DFT results

Ca3 In9 Zn2 (space group Immm) | DFT-r2SCAN | wavelength at the reflectance minimum 610 nm | reflectivity at the dip wavelength 66 %
Ta8Nb (space group I4/mmm) | DFT-r2SCAN | wavelength at the reflectance minimum 560 nm | reflectivity at the dip wavelength 36 %
Mo2 Nb1 Zr1 (space group P4/mmm) | DFT-r2SCAN | wavelength at the reflectance minimum 510 nm | reflectivity at the dip wavelength 51 %
Al3 Ca3 Ge2 Mg1 (space group P-62m) | DFT-r2SCAN | wavelength at the reflectance minimum 480 nm | reflectivity at the dip wavelength 56 %
Au1 Ba3 Pt1 (space group C2/m) | DFT-r2SCAN | wavelength at the reflectance minimum 500 nm | reflectivity at the dip wavelength 19 %
Nb1 Pd1 Zn2 (space group P4/mmm) | DFT-r2SCAN | wavelength at the reflectance minimum 520 nm | reflectivity at the dip wavelength 41 %
LuFe6Ge6 (space group P6/mmm) | DFT-r2SCAN | wavelength at the reflectance minimum 460 nm | reflectivity at the dip wavelength 46 %
Ag1 Ba1 Mg2 (space group Cmcm) | DFT-r2SCAN | wavelength at the reflectance minimum 630 nm | reflectivity at the dip wavelength 55 %